HSE06+D3 gives HfSe3 (hafnium selenide) [P21/m, monoclinic] (+0.75% uniaxial strain parallel to [010]) a calculated energy band gap of 1.08 eV. When unstrained HfSe3 (ZrSe3 type, P21/m) is measured, the optical gap is 1.02 eV (diffuse reflectance spectroscopy). r2SCAN gives Y2TiMoCSi2 [Cm, monoclinic] (ordering with Cm symmetry, 100% of pairs unlike) a calculated energy band gap of 0.00 eV. PBEsol+SOC predicts that DyCu2Si2 (dysprosium copper silicide) [I4/mmm, tetragonal] (+2% [001] uniaxial strain, lateral dimensions fixed) (remark: doubtful: the cells may be in different spin or electronic states, so their differences needn't come from the stated change) has a net magnetic moment μ of 0.92 μB per atom. PBEsol predicts that Ca2TiSnPN3 [Pm, monoclinic] (remark: doubtful: the gap is so narrow that the bands may be crossed or inverted) has a calculated minimum vertical band gap of 0.098 eV. PET-MAD-S 1.6 (machine-learned potential) predicts that ordered HgS0.25Te0.75 [R3m, rhombohedral] (remark: without LO-TO splitting) has a highest Γ-point phonon frequency of 237 cm⁻¹. optPBE-vdW predicts that MnBSn [P21/m, monoclinic] (remark: doubtful: it includes the strain energy of another functional's geometry) has a formation enthalpy of 0.30 eV per atom. GW (G0W0@r²SCAN) predicts that ordered CaHf0.5Ti0.5O3 [I4/m, tetragonal] (+0.8% uniaxial strain parallel to [100]) has a calculated energy band gap of 4.87 eV. OFR2 predicts that Cr2TiW2N5 (chromium titanium tungsten nitride) [P3m1, trigonal] (+2% (0001) biaxial strain) has a DOS near EF (about ±0.2 eV) of 0.510 states/eV per atom, a spin polarization near EF of 62.75 % and a maximum local spin moment of 1.575 μB.